Q: What does optB88-vdW//rev-vdW-DF2 give for the reaction Ru(Me-amd)2(CO)2(g) + 4 NH3(g) → Ru(s) + 8 HCN(g) + 2 CO(g) + 11 H2(g) (Me-amd: N,N'-dimethylacetamidinate) (remark: this method missed its lab check, putting depositions too far uphill)?
A: The electronic energy change of the reaction, ΔE is 17.36 eV, the ΔG at 200 °C with each gas at 1 bar is 4.06 eV, the ΔG at 300 °C with each gas at 1 bar is 1.89 eV and the ΔG at 400 °C with each gas at 1 bar is -0.30 eV.

Q: What does TASK on r2SCAN geometries give for β-Ga2O3:Sn (C2/m) with [Sn] = 3.2×10²¹ cm⁻³ (8.33% of the Ga sites) (periodic array of neutral dopants, site beside 6 O, at the undoped r2SCAN lattice, site symmetry m, no spin-orbit coupling) (remark: not checked against measurements)?
A: The ε_F − ε_c for rigid undoped-host bands at matched electron concentration is 1.813 eV and the N(E_F) of the undoped host with rigid bands filled to the same electron concentration is 3.6e+21 per eV per cm³.

Task: estimate the B3LYP-D4/C-PCM with no outer waters result for aqueous [Ni(HO2)3(H2O)3]⁻ (octahedral, triplet, ligand bound by 3 O, protonated at O ×3; ligand, in any protonation state: peroxide).
Answer: highest ν_harm 3828 cm-1

Q: What does RPBE on rescaled rev-vdW-DF2 geometries give for Al in place of one Cu atom 1.8 Å below the Cu(100) surface (remark: the same calculation in rev-vdW-DF2 missed its lab check on pure metals)?
A: The substitution energy of Al for Cu relative to bulk Al and bulk Cu is -0.64 eV and the ΔE_seg (this site minus the equivalent site at 5.4 Å depth) is 0.06 eV.

Q: What does PBEsol (partly with r2SCAN force constants) + T-matrix and Boltzmann transport give for the B interstitial in diamond cubic Si (charge +1, no free-carrier scattering, 1e20 defects/cm³) (remark: the same calculation in r2SCAN missed its lab check on dopants that give free carriers; from a small supercell, whose images affect the defect strongly)?
A: The average inverse relaxation time for phonon-defect scattering at 1 THz is 0.027 ns⁻¹, the average inverse relaxation time for phonon-defect scattering at 1.5 THz is 0.18 ns⁻¹, the average inverse relaxation time for phonon-defect scattering at 2 THz is 0.74 ns⁻¹, the average inverse relaxation time for phonon-defect scattering at 3 THz is 19 ns⁻¹, the average inverse relaxation time for phonon-defect scattering at 4 THz is 60 ns⁻¹ and the average inverse relaxation time for phonon-defect scattering at 6 THz is 140 ns⁻¹.

Task: estimate the r2SCAN+rVV10 result for the reaction Mg* + 2 F* + HNMe2(g) → Mg vacancy + MgF(NMe2)(g) + HF(g) at a top Mg atom (originally bonded to 5 F) on MgF2 (110) (1.58 nm² cell) (remark: this method missed its lab check on which materials etch).
Answer: energy change of the overall reaction per etched atom 7.66 eV

Task: estimate the HSE06+rVV10 on r2SCAN+rVV10 geometries result for Li adatom on free-standing h-BN monolayer containing a four-atom nanopore (one N and its three nearest neighbours) with one H attached to each of its 6 rim atoms (remark: not checked against measurements).
Answer: through-sheet diffusion barrier from where the atom lands 0.57 eV

Q: What does harmonic transition-state theory on r2SCAN+rVV10//rev-vdW-DF2 give for the step in which adsorbed HCOOH and adsorbed Cl react to give adsorbed HCOO and adsorbed HCl on Mo(110) (remark: the same calculation in rev-vdW-DF2 missed its lab check on barriers)?
A: The log10 of the forward rate coefficient in s⁻¹ per surface site at 200 °C, for unit coverages of the reactants is -1.4, the log10 of the forward rate coefficient in s⁻¹ per surface site at 300 °C, for unit coverages of the reactants is 1.2, the log10 of the forward rate coefficient in s⁻¹ per surface site at 400 °C, for unit coverages of the reactants is 3.0 and the lg(k_rev/s⁻¹) at 300 °C, site-normalised, unit coverages is 11.3.

Task: estimate the r²SCAN result for an O atom (bonded to 4 In at 2.10 to 2.36 Å) in a-In–Ga–Zn–O with cation ratio In:Ga:Zn = 5:1:3 (defect-free, quenched sample 3) (remark: such values missed their lab check; a learned potential made the glass).
Answer: C_Q (e²qQ/h) of ¹⁷O 2.80 MHz and asymmetry parameter of the nuclear quadrupole interaction 0.85

Task: estimate the r2SCAN+rVV10//rev-vdW-DF2 result for Mo((CH3)3CN)(N(CH3)2) adsorbed on Mo/N-terminated β-Mo2N(001) (remark: the same calculation in rev-vdW-DF2 missed its lab check; the program warned about an electronic state).
Answer: energy of formation from Mo(s), CH4(g), NH3(g) and H2(g) 3.13 eV

Q: What does optB88-vdW//rev-vdW-DF2 give for the reaction Ta(NH3)I5* → Ta(NH2)I5* + H* on N-terminated ε-TaN(10-11) (remark: this method puts whole depositions too far uphill)?
A: The ΔE of reaction with adsorbates at infinite separation is -1.07 eV.

Task: estimate the HSE06-D3//r2SCAN+rVV10 result for HCOOH/α-cristobalite SiO2(101), surface groups: 2.4 OSiMe3 nm⁻² + 2.4 OH nm⁻² (coverage 0.61 per nm², intact) (remark: not checked against measurements; distant slab atoms move, so it may depend on the cell's size; one of several forms of this termination; at best metastable, as a reacted form is lower in r2SCAN+rVV10).
Answer: binding energy to the surface (negative if bound) -0.73 eV

Task: estimate the r²SCAN result for a free-standing (001) nanofilm (thickness 1.18 nm) of As1 Nb1 (I41md) (8 atomic layers, unlike faces with the top one Nb-terminated, with 8.3 Cl atoms/nm² adsorbed in an ordered layer on the top face, 300 K, current along the more conductive in-plane <100> axis) (remark: not checked against measurements).
Answer: ballistic-limit G/W 7.11 G₀/nm, Sharvin conductance per unit area 0.468 ×10¹⁵ S/m², (G_bal/A)/(G_bal/A)_bulk 9.27 and σ/σ_bulk in the constant relaxation time approximation with τ = τ_bulk 7.91

Q: What does LAK on r2SCAN geometries give for InAs (F-43m) with S replacing 3.7% of the As atoms (6.6×10²⁰ cm⁻³) (periodic array of neutral dopants, at the undoped r2SCAN+rVV10 lattice, no spin-orbit coupling) (remark: not checked against measurements; the sampled k-points may miss some valleys)?
A: The E_F − E_C (undoped host with the same number of electrons in jellium) is 1.213 eV.

Task: estimate the r2SCAN+rVV10 result for a shorted capacitor of polar (Pca21) ZrO2 (001) between LaO-ended LaNiO3(001) electrodes (8 cation planes thick, cubic perovskite LaNiO3 strained to fit the film, abrupt single-domain model, polarization counted from cubic fluorite, at the interface that the polarization points toward) (remark: not checked against measurements; the electrode is strained by up to 5.7%; an electrode reconstructed).
Answer: out-of-plane separation Δz between the film's outermost cations and the electrode's terminating plane 1.92 Å, rumpling of the electrode's first atomic plane 1.39 Å, areal Bader charge density of the nearer half of the electrode -1.62 e/nm², mean O Bader charge (outermost O sites of the film) -1.35 e and signed distance from the film's outermost cation plane to its outermost oxygen atom (outward positive) 0.89 Å

Q: What does ωB97M-V//ωB97X-D3(BJ) give for the EI fragmentation SiF(SH) + e⁻ → [SH]⁺ + SiF + 2e⁻ (gas phase) (remark: not checked against measurements)?
A: The reaction threshold energy from thermochemistry at 0 K is 14.19 eV.

Q: What does ωB97M-V//PBE0-D3(BJ) give for the gas-phase reaction SiH3(NEt2) + H2O → SiH2(NEt2)(OH) + H2?
A: The ΔH_rxn at 298 K is -97.8 kJ mol⁻¹, the Gibbs free energy of reaction at 298 K and 1 bar is -88 kJ mol⁻¹, the Gibbs free energy of reaction at 500 K and 1 bar is -81 kJ mol⁻¹ and the Gibbs free energy of reaction at 700 K and 1 bar is -76 kJ mol⁻¹.

Q: What does scalar-relativistic MP2 give for the isolated neutral Ne–Fe diatomic system (lowest electronic state found, classical scattering by the repulsive part of the potential, by centre-of-mass energy) (remark: not checked against measurements)?
A: The σ_MT(E = 100 eV) is 2.53 Å², the σ_MT(E = 300 eV) is 1.38 Å², the σ_MT(E = 1000 eV) is 0.660 Å² and the σ_MT(E = 3000 eV) is 0.302 Å².

Task: estimate the r2SCAN ΔSCF result for C on Si's site next to F on C's site in 4H-SiC (P63mc) (4H polytype, charge +3, on the Si site with 4 C at 1.88 to 1.89 Å and the C site with 4 Si at 1.88 to 1.90 Å, atom: C with 3 C at 1.52 to 1.53 Å, part of the defect) (remark: such values missed their lab check; less sure, as charge may have moved towards the hole).
Answer: C 1s core-level shift with respect to the site-averaged pristine bulk value 4.31 eV and screening contribution to the C 1s binding-energy shift vs. the carbon site average in the pristine crystal -0.62 eV

Task: estimate the LAK ΔSCF on r2SCAN geometries result for an O atom (neighbours Ga at 1.87 Å (which has 4 O), Ga at 1.92 Å (4 O), In at 2.11 Å (5 O); 2.56 Å from the defect) at an O vacancy (charge +2; the missing O was bonded to 2 In and 2 Ga; nearest metals Ga at 2.2 Å, In at 2.3 Å, Ga at 2.3 Å, In at 2.7 Å and Zn at 3.0 Å) in amorphous InGaZnO4 (remark: not checked against measurements; a learned potential made the glass; includes a lasting rearrangement of the glass; without the cell's charged background, about 0.2 eV higher per unit of positive charge).
Answer: core-electron binding energy shift ΔCEBE of O 1s from the O mean in the defect-free film 0.75 eV

Q: What does r2SCAN with semicore states give for a Zn atom (bonded to 5 O at 1.92 to 2.27 Å) in a-In–Ga–Zn–O with cation ratio In:Ga:Zn = 1:1:4 (defect-free, quenched sample 3) (remark: such values missed their lab check; a learned potential made the glass)?
A: The C_Q(⁶⁷Zn) is -16.3 MHz.

Task: estimate the r2SCAN-D4//PBE0-D3(BJ) result for gaseous TiMe2.
Answer: broken-symmetry singlet–triplet energy difference, E(BS singlet) − E(triplet) 33.8 kJ mol⁻¹

Task: estimate the PBEsol result for Si_Al substitution at the Σ5 (310)[001] STGB in Cu3Au-type Al3Sc (0.95 solute atoms per nm²) (remark: not checked against measurements).
Answer: segregation energy relative to the equivalent site in bulk Al3Sc (negative if bound), most stable site -0.49 eV

Task: estimate the r2SCAN on r2SCAN+rVV10 geometries result for a free-standing (111) slab of polar orthorhombic (Pca21) HfO2 with 8 cation layers (polar axis c, with 4 H2O taken up on each face and 1 × (H⁺ taken off on the positive face and H⁺ added on the negative face) per 45 Å² cell) (remark: not checked against measurements; some molecules are loosely bound and turn easily; sensitive to the arrangement of H).
Answer: difference in vacuum energy level, positively poled face minus negatively poled face 1.19 eV

Task: estimate the optB86b-vdW on r2SCAN geometries result for migration of the Co interstitial in N5 Ta4 (I4/m) (remark: not checked against measurements; a lower path may be missing).
Answer: E_m (3D) 4.41 eV and dissolution energy of Co at the rate-limiting saddle point (reference: bulk cobalt) 6.50 eV

Task: estimate the r2SCAN+rVV10//rev-vdW-DF2 result for an atomic O adlayer on Si-terminated hexagonal MoSi2(10-11) (1.07 nm² cell) (remark: not checked against measurements).
Answer: average formation energy per adsorbed species at 0.9 per square nanometre, relative to O2 in the gas phase -3.57 eV

Task: estimate the r2SCAN ΔSCF on r2SCAN+rVV10 geometries result for a Cl atom (in AlCl2; bonded to Al) of the adsorbed product of the step AlCl3 → AlCl2* + Cl* on bare Rh(111) surface (coverage 1.01 per nm²) (remark: its lab check passed, but had no case like this; the product may have lower forms).
Answer: Cl 2p3/2 BE (vs. E_F, one-point calibration to experiment) 198.33 eV

Task: estimate the r²SCAN result for the 90° Shockley partial in ZnSe (F-43m) (Burgers vector 1/6⟨112⟩, line along ⟨110⟩, glide plane (111), lowest core structure found, dipole array with cores 19 Å apart) (remark: not checked against measurements).
Answer: θ_min at the Se core 97 deg, max. bond angle, Se dislocation core 121 deg, lower bound of the signed atomic volume change (Voronoi, vs. bulk) at the selenium core -3.2 % and max. ΔV/V_bulk of the atomic Voronoi cells at the Se core 7.3 %

Q: What does ωB97M-V/SMD//B3LYP-D4 give for the aqueous cleavage of the Hf-O bond of Hf(OH)3-OY(OH)2(H2O) (a cluster model of doped or mixed HfO2) by HF with H3O⁺ (3 further explicit waters, etchant at 1 mol/L, its parts already together, a path on which the metal first binds the new group) (remark: this method missed its lab check; includes the metal's uptake of water; the metal may hold too few waters; forms with a further bridge, which can be much lower, were left out)?
A: The free energy of the pre-reaction complex with respect to the isolated reactants at 25 °C is -195.9 kJ mol⁻¹, the free energy of the Hf–F bond-forming transition state TS1 relative to the isolated reactants at 25 °C is -163.6 kJ mol⁻¹, the Gibbs energy change at 25 °C from the separated reactants to the first intermediate (bond uncleaved, metal bearing a new group other than water) is -238.1 kJ mol⁻¹, the relative Gibbs energy of TS2 (2 H transfers, 25 °C, separated reactants = 0) is -188.7 kJ mol⁻¹, the ΔG(IM2) relative to isolated reactants (bond unbroken, new metal-bound group other than H₂O, T = 25 °C) is -200.9 kJ mol⁻¹ and the TS3 free energy vs. free reactants (Hf-O bond rupture, 25 °C) is -193.7 kJ mol⁻¹.

Q: What does r2SCAN-D4//PBE0-D3(BJ) give for the gas-phase reaction Hf(MeCp)2Me(OMe) + HF → Hf(MeCp)2MeF + MeOH (remark: not checked against measurements; the reactants first form a complex; the barrier from the reactants' complex may be much higher)?
A: The one-step activation enthalpy at 298 K relative to the separated reactants is -30.1 kJ mol⁻¹.

Q: What does HSE06 give for monoclinic ZrO2 of space group P21/c doped with Y at a 3.12% cation-site fraction and F at a 1.56% anion-site fraction (stress-free, one quasi-random Zr31YO63F cell) (remark: not checked against measurements)?
A: The smallest pseudocubic lattice constant is 5.163 Å, the length of the middle pseudocubic axis is 5.202 Å and the long-axis lattice parameter of the pseudocubic cell is 5.334 Å.

Task: estimate the ωB97M-V//ωB97X-D3(BJ) result for gaseous Mo(NH2)2 (name: diamidomolybdenum).
Answer: ground-state spin multiplicity (2S + 1) 5